harmonic phonons in HSE06 (as a correction to r2SCAN's) gives lithium oxide (P4₂/mnm, No. 136) (element: O) an rms vibrational amplitude of oxygen along a single axis at 0 K with the HSE06 hybrid functional of 0.059 Å and an rms vibrational amplitude of oxygen along a single axis at 298 K with the HSE06 hybrid functional of 0.088 Å.
harmonic phonons in HSE06 (as a correction to r2SCAN's) predicts that LiPaO₃ (Cmcm, No. 63) (element: O) has an rms vibrational amplitude of oxygen along a single axis at 0 K with the HSE06 hybrid functional of 0.0563 Å and an rms vibrational amplitude of oxygen along a single axis at 298 K with the HSE06 hybrid functional of 0.083 Å.
harmonic phonons in HSE06 (as a correction to r2SCAN's) predicts that sodium orthoniobate (I-43m, No. 217) (element: O) has an rms vibrational amplitude of oxygen along a single axis at 0 K with the HSE06 hybrid functional of 0.0561 Å and an rms vibrational amplitude of oxygen along a single axis at 298 K with the HSE06 hybrid functional of 0.083 Å.